GaSc2AlN4 (Pm) / PBE (remark: doubtful: the cell and its end members may not have kept one structure) / energy of mixing from GaAl3N4 and GaSc3N4 in the Pm structure 57.91 meV/atom